Simulation summary

formula, symmetry, case, theory, remark, result
perovskite-structured SrTiO₃ with 1 vacancy on the Ti sublattice and 2 on the O sublattice per 4 f.u., -, "0 K clamped monodomain response, lowest-energy atomic arrangement found, zero-stress geometry in P1, axes a_pc ≤ b_pc ≤ c_pc", DFT (PBEsol), "the same calculation in r2SCAN+rVV10 missed its lab check; functionals disagree on whether it's polar; the cell is polar, so this may be a frozen ferroelectric's response; omits the quantum motion that keeps real SrTiO3 non-polar", smallest principal component of the static permittivity tensor 22.7; intermediate principal static dielectric constant 36.1; largest principal static dielectric constant 77.0
amorphous hydrogenated silicon carbonitride (a-SiCN:H) containing 39 at.% hydrogen (Si₃₆N₂₂C₂₈H₅₄ model), -, one H2O molecule, transition-state theory on rev-vdW-DF2 on r2SCAN+rVV10 geometries, "not checked against measurements; the glass is a bond-switching model; for the intact gas, which may also react with the glass; uncertain by an order of magnitude or more; a real film may be far more permeable", "dilute-gas permeability at 200 °C (log10 of the value in mol/(m s Pa), median of 5 cells) -16.8; dilute-gas permeability at 400 °C (log10 of the value in mol/(m s Pa), median of 5 cells) -16.2"
nonpolar o-phase (Pbcn) ZrO₂ (100) film with 4 layers of metal ions and vacuum on both sides, -, "clean slab, indexed to a 5.0 × 5.6 × 5.2 Å bulk cell", HSE06 on r2SCAN+rVV10 geometries, "not checked against measurements; the Pbcn crystal isn't quite a minimum; the film left that phase as it relaxed, and what it became depends on the search; the k-mesh can miss a band edge", ionization energy averaged over both surfaces 8.40 eV; electron affinity averaged over both surfaces 3.33 eV; calculated bandgap energy (counting any surface states) 5.07 eV
12-formula-unit anatase TiO₂ cell containing 1 Zn_Ti and 1 oxygen vacancy (V_O), -, "lowest-energy arrangement identified, unstressed, Cm, a ≤ b in the ideal anatase setting", PBEsol on r2SCAN+rVV10 geometries, not checked against measurements, average oxygen Born charge along a -3.13 e; mean Born effective charge Z*_bb of O -2.86 e; average c-axis Born charge of oxygen -2.80 e
a-Si₃N₄ slab carrying 4.3 F and 4.3 NH per nm² of surface, -, "etch step (*N)SiF3 + H(g) → *N• + SiHF3(g) (H• breaking the last Si-N back bond, from the Si side; once the site has reacted with 2 HF), at a site with one Si that starts bonded to F at 1.57, F at 1.58, F at 1.58 and N at 1.67 Å, whose 1.67 Å bond breaks, 1.16 nm² cell", r2SCAN+rVV10, "this method missed its lab check on barriers; its edge-sharing tetrahedra may be unusually reactive; no saddle was found; one patch of a glass that a learned potential made; one site of one small amorphous model; semilocal DFT tends to lower or remove radicals' barriers; the surface is metastable, as it has a lower form", "energy barrier from the adsorbed reactants to the transition state 1.12 eV; ΔE_overall (maximum of later-state minus earlier-state energy, incl. desorption) 1.12 eV"
YCd₃, Fm3̄m, r2SCAN-relaxed structure, r2SCAN + Boltzmann transport with a constant mean free path, this method missed its lab check, ordinary Hall coefficient R_0 in the weak-field limit at 295 K (negative for electron-like carriers) -4.29 ×10⁻¹⁰ m³/C
Ga2O3, C2/m, "β-gallia-type structure, axes b < c < a, β = 104°, in tension along [001], other stresses relaxed", r2SCAN meta-GGA, -, "σ_true (tension, ε = 8.1%) 15.0 GPa; σ_true (tension, ε = 8.4%) 13.9 GPa; σ_true (tension, ε = 8.8%) 12.9 GPa; σ_true (tension, ε = 10%) 8.78 GPa"
an adlayer of CH3O on Si-terminated tetragonal MoSi2(112), -, 1.24 nm² cell, rev-vdW-DF2, "not checked against measurements; the surface itself rearranges; may be far too high, as forms that rebuild the surface were set aside", "adlayer formation energy per adsorbate at 10.5 nm⁻², from CH₄(g), H₂O(g) and H₂(g) 0.30 eV; adlayer formation energy per adsorbate at 11.3 nm⁻², from CH₄(g), H₂O(g) and H₂(g) 0.47 eV; adlayer formation energy per adsorbate at 12.9 nm⁻², from CH₄(g), H₂O(g) and H₂(g) 0.95 eV"
Cu, Fm3̄m, "Ru solute atom at the (111) surface, close-packed, square-faceted A steps separated by 12.4 Å terraces on unreconstructed vicinal (557), one Ru for every 7.6 Å of step", DFT (PBEsol), not checked against measurements, "step-edge binding energy E_b (most favourable terrace site to most favourable step site, positive for attraction to the step) 0.12 eV; change in step formation energy per unit length when Ru moves from a terrace site to a step site -16 meV/Å; base-10 logarithm of the occupation of the most favourable step site relative to the most favourable terrace site (dilute Boltzmann approximation, 25 °C) 2.0; base-10 logarithm of the occupation of the most favourable step site relative to the most favourable terrace site (dilute Boltzmann approximation, 200 °C) 1.3; base-10 logarithm of the occupation of the most favourable step site relative to the most favourable terrace site (dilute Boltzmann approximation, 400 °C) 0.9"
gas-phase encounter complex of HfI₄ and Si(NH₂)₄ leading to Hf(NH₂)I₃ and SiI(NH₂)₃, -, singlet; second reactant: a molecular model of an amino group; surface modeled: silicon nitride, r2SCAN-D4//ωB97X-D3(BJ), not checked against measurements, relative enthalpy ΔH at 298 K (isolated reactants taken as zero) -144.0 kJ mol⁻¹
[GeCl₄(OH)(H₂O)]- (solvent: water), -, "octahedral, spin multiplicity 1", B3LYP-D4/C-PCM with no outer waters, -, O–H bond length for the most positively charged H 0.973 angstrom; E_ZPE 113.3 kJ mol⁻¹; coordination number of Ge 6
substitutional F on the O site in amorphous In-Zn-O (In:Zn = 1:2), -, "at an O site originally bonded to Zn at 2.02 Å, In at 2.09 Å, In at 2.13 Å, Zn at 2.22 Å, Fermi level at the conduction band minimum, against ½F2 and ½O2", HSE06 hybrid DFT, "a learned potential made the glass; not checked against measurements; one site in one model; may include the glass's own relaxation; the ion has left its site, so it's more like an interstitial near a neutral vacancy", formation energy in charge state -1 -0.29 eV
the third transition state in the aqueous cleavage of the Si-N bond of Si(NHSiH3)2F-NHSiH3 (a cluster model of silicon nitride) by HF2⁻, -, "3 further explicit waters, etchant at 1 mol/L, associative path; at this point: Si-N breaks", ωB97M-V/SMD//B3LYP-D4, -, Si-N WBO (bond to leaving group) 0.13; IAO partial charge of the central Si 1.90 e; leaving-nitrogen IAO charge -1.00 e
bilayer of MoSSe (S-Mo-Se from the bottom) on MoSe2 midway between AbA BcB and AbA CaC stacking, -, "stacking notation starts at the bottom, capitals mark anions, common in-plane lattice imposed on the layers", DFT-LDA, not checked against measurements, relative energy with respect to AbA BcB stacking 26.14 meV per unit cell; perpendicular distance between facing atomic planes of neighbouring layers 3.084 angstrom; dipole potential step (upper vacuum relative to lower vacuum) 591.3 mV
aqueous oxidation of the Si-B bond of SiH2(OH)-BH3⁻ (a cluster model of boron-doped silicon) by HO2⁻, -, "3 additional explicit water molecules, 1 M etchant, single-step oxidation", ωB97M-V/SMD//B3LYP-D4, this method missed its lab check; continuum solvation is poor at so high a charge, "Gibbs energy change ΔG for forming the prereaction complex from the separated reactants at 25 °C 18.1 kJ mol⁻¹; Gibbs energy of the transition state relative to the separated reactants (Si-O forms, B-O forms, Si-B breaks, O-O breaks and H transfer, 25 °C) 87.8 kJ/mol; Gibbs free energy change from the separated reactants to the product complex at 25 °C -470.7 kJ mol⁻¹"
isolated system of one neutral potassium atom and one neutral rhodium atom, -, "head-on impact, CM-frame energies, lowest electronic state obtained", scalar-relativistic r2SCAN, not checked against measurements, closest-approach distance at 1 eV 1.802 angstrom; closest-approach distance at 3 eV 1.677 angstrom; closest-approach distance at 10 eV 1.492 angstrom; closest-approach distance at 30 eV 1.279 angstrom; closest-approach distance at 100 eV 1.022 angstrom; closest-approach distance at 300 eV 0.803 angstrom
surface dissociation step AlCl₃* + * → AlCl₂* + Cl* on Al/Co-terminated CoAl(110), -, -, r2SCAN+rVV10//rev-vdW-DF2, the same calculation in rev-vdW-DF2 missed its lab check; it probably has a faster way to split; DFT didn't follow the whole path; the slab's lower magnetic state isn't used, "E_a from the adsorbed reactant 0.20 eV; apparent activation barrier, referenced to the gas-phase reactant -1.87 eV"
Cl_Te in free-standing monolayer 2H-WTe₂, -, -, dielectric-dependent range-separated hybrid r2SCAN, depends on the cell's size; such values missed their lab check, trap level E_t − E_v (+/0) 1.22 eV; donor ionization energy (+/0) 0.69 eV; vacuum-aligned ε(+1/0) -3.99 eV; acceptor ionization energy (0/-) 1.45 eV; trap depth E_c − E_t (0/-) 0.45 eV; vacuum-aligned ε(0/-1) -3.75 eV
isolated system of one neutral manganese atom and one neutral silver atom, -, "head-on impact, CM-frame energies, lowest electronic state obtained", scalar-relativistic CCSD(T), not checked against measurements, closest-approach distance at 1000 eV 0.605 angstrom; closest-approach distance at 3000 eV 0.4258 angstrom
H-passivated AlN(0001), -, "reaction CH3(g) + H* → CH4(g) (abstraction by a radical) at a surface Al atom, H on 3 of every 4 surface atoms, 1.00 nm² slab cell", rev-vdW-DF2//r2SCAN+rVV10, not checked against measurements, "adsorption energy before reaction, E(adsorbed) − E(separated) -1.03 eV; energy of the separated products relative to the separated reactants -1.11 eV; reaction energy from separated reactants to adsorbed products, before desorption -1.56 eV; energy needed to release the adsorbed product into the gas phase 0.46 eV"
reaction Al(acac)* → Al* + acac* on Al/Ir-terminated IrAl(110), -, acac: acetylacetonate, harmonic transition-state theory on optB88-vdW//rev-vdW-DF2, the same calculation in rev-vdW-DF2 missed its lab check on barriers, base-10 logarithm of the forward reaction rate constant in s⁻¹ at 200 °C -13.6; base-10 logarithm of the forward reaction rate constant in s⁻¹ at 300 °C -9.1; base-10 logarithm of the forward reaction rate constant in s⁻¹ at 400 °C -5.9; log10 of the backward rate constant in site⁻¹ s⁻¹ at 300 °C and unit coverages 6.0
gaseous Sb(iPr)3, -, -, PBE0-D3(BJ), -, interatomic distance between the central antimony atom and the carbon atom of the ligand 2.191 angstrom; IAO charge on the central Sb 0.62 e; Bader charge of the central Sb atom 0.98 e
N₂_ads on ruthenium (0001), -, -, detailed balance with unit sticking on r2SCAN+rVV10//rev-vdW-DF2, the same calculation in rev-vdW-DF2 missed its lab check on binding energies, common logarithm of the desorption rate coefficient k_des in s⁻¹ at 200 °C 7.0; common logarithm of the desorption rate coefficient k_des in s⁻¹ at 300 °C 8.4; common logarithm of the desorption rate coefficient k_des in s⁻¹ at 400 °C 9.3
NbP, I41md, "slip by [1-10] on (001), between atomic planes 1.91 Å apart", PBEsol on r2SCAN geometries, not checked against measurements, γ_us (normal relaxation only) 1669 mJ/m²
IrSi, Pnma, "suspended (001)-oriented film, 0.63 nm in thickness,, 8 atomic layers thick, terminated on each side by Si 0.89 Å above the next Ir plane before relaxation, current in the [100] direction at 300 K", PBEsol on rescaled r2SCAN geometries, not checked against measurements, G_ball/W (ΔE_F = -0.2 eV) 3.60 G₀/nm; G_ball/W (ΔE_F = -0.1 eV) 2.36 G₀/nm; G_ball/W (ΔE_F = +0.1 eV) 1.82 G₀/nm; G_ball/W (ΔE_F = +0.2 eV) 1.61 G₀/nm
wurtzite Ga0.75Sc0.25N with La on 2.08% of the cation sites, -, "stress-free, one quasi-random Ga35Sc12LaN48 cell, single domain", r2SCAN+rVV10, not checked against measurements, "piezoelectric tensor element e33 1.57 C m⁻²; piezoelectric tensor element e31 -0.52 C m⁻²; piezoelectric tensor element e15 -0.32 C m⁻²; thin-film piezoelectric stress constant e31,f (clamped) -1.24 C m⁻²"
InGaZnO₄, P2/m, "point defect Gaᵢ, cation-ordered structure, total magnetic moment 1 μB for q = +2 and 0 μB for q = +1, metastable configuration at q = +2", r2SCAN meta-GGA, "one charge is never the lowest (negative U); the same atoms are lower as another defect; from an extrapolated curve; such barriers missed their lab check, and real ones can be far lower", "height of the crossing point above the initial-state minimum in the configuration coordinate diagram, electron capture at q = +2 0.05 eV; Marcus activation energy for electron capture by the defect in charge state +2 0.06 eV; Marcus barrier for hole capture in charge state +1 0.38 eV"
amorphous Al2O3 with 7.2 OH per nm², -, "bis(ethylbenzene)molybdenum adsorbed on a full inhibitor layer of ethanol (bound by EtOH + OH* → C2H5O* + H2O; 5.4 per nm²), 1.11 nm² cell", HSE06-D3(BJ)//r2SCAN+rVV10, not checked against measurements; crowded by its periodic images; one patch of a glass that a learned potential made; the slab has a lower form, energy change on adsorption of the intact molecule (negative if bound) -0.78 eV
isolated system of one neutral xenon atom and one neutral rhenium atom, -, "pair potential normalized to the Coulomb repulsion of the bare nuclei, lowest electronic state obtained", scalar-relativistic r2SCAN, not checked against measurements, φ(r = 0.9 Å) 0.00784; φ(r = 1 Å) 0.00559; φ(r = 1.1 Å) 0.00402
"Ir(111), with a quarter layer of O in fcc hollows (2×2), after adsorbing 3.9 Cl per nm²", -, "reaction Cl(g) → Cl(surface), in-plane supercell area: 1.02 nm2", RPBE//r2SCAN+rVV10, r2SCAN+rVV10 missed its lab check, "cumulative average reaction energy up to this coverage, starting from zero -2.33 eV"
all-amorphous HfO₂-on-InGa₃Zn₂O₈ stack, -, O atom (bonded to 2 Ga at 1.83 to 1.84 Å and 1 In at 2.25 Å; 2.9 Å from the defect's centre; 5.0 Å into the amorphous InGa3Zn2O8 from the interface) at an O vacancy (charge 0; 2.5 Å into the amorphous InGa3Zn2O8 from the interface) in a stack, r2SCAN ΔSCF on HSE06 geometries, atoms' shifts narrowly missed their lab check; one small model of the interface, "ΔBE (O 1s, same atom, with defect minus without) 0.09 eV"
gaseous SiMe4, -, -, PBE0-D3(BJ), -, interatomic distance between the central silicon atom and the carbon atom of the ligand 1.875 angstrom; IAO charge on the central Si 1.20 e; Bader charge of the central Si atom 2.85 e